Computed values

Crystal, System, Method, Remark, Result
"Sr-substituted rutile TiO2 with interstitial hydrogen (8-f.u. supercell, 1 Sr_Ti, 2 H_i)", "most stable configuration found, cell and ions fully relaxed, Cm symmetry, ideal rutile axes (a ≤ b)", r2SCAN+rVV10, not checked against measurements; the rutile cell is partly reconstructed; functionals disagree on how polar it is; undoped rutile TiO2 comes out much too soft; includes local shifts around the defects, mean polar displacement of Ti along a 0.002 Å; mean polar displacement of Ti along b 0.013 Å; mean polar displacement of Ti along c 0.000 Å; ionic polarization from formal charges 3.3 μC/cm²
Ruddlesden-Popper Sr3Ti2O7 supercell (2 f.u.) in which Ba replaces 4 of the Sr atoms, "lowest arrangement found, stress-free, space group Fmm2, the ideal Ruddlesden-Popper cell's axes a ≤ b", r2SCAN+rVV10, not checked against measurements; functionals disagree on whether it's polar; includes local shifts around the defects, mean polar displacement of Ti along a 0.055 Å; mean polar displacement of Ti along b 0.055 Å; mean polar displacement of Ti along c 0.000 Å
TiO2 in the rutile structure with Al on 2 of the Ti sites and 1 O site left vacant in 8 formula units, "epitaxial (101) film at a biaxial strain of +1%, most stable of the arrangements tested, P1 structure, in the ideal rutile frame", GGA-PBEsol, not checked against measurements; undoped rutile TiO2 comes out much too soft; includes local shifts around the defects, mean polar displacement of Ti along a 0.050 Å; mean polar displacement of Ti along b 0.049 Å; mean polar displacement of Ti along c 0.046 Å; ionic polarization from formal charges 15.0 μC/cm²
anatase TiO2 with scandium replacing 3 of the titanium atoms and 1 scandium interstitial in every 12 formula units, "relaxed to zero stress, lowest-energy configuration sampled, SG P1, axes as in ideal anatase, a ≤ b", GGA-PBEsol, not checked against measurements; includes local shifts around the defects, mean polar displacement of Ti along a 0.022 Å; mean polar displacement of Ti along b 0.027 Å; mean polar displacement of Ti along c 0.006 Å